First-principles data

Within r²SCAN, AlZrF6 (P-1, no. 2) is found to have a cell volume per atom of 13.5 Å3/atom. CsInF3 (Fm-3m, no. 225) was studied in r2SCAN+rVV10, where its calculated density equals 5.01 g/cm3, its decomposition energy ΔEd (compound minus competing phases) equals 51 meV/atom and its cohesive energy Ec equals 3.98 eV/atom. Within r²SCAN, LuPa2Sc2Pt5 (P2_1/m, no. 11) is found to have a ΔHf of -1.24 eV/atom. Within r2SCAN+rVV10, Rb2ReBr6 (P-3m1, no. 164) is found to have a calculated direct gap Eg^dir of 1.83 eV.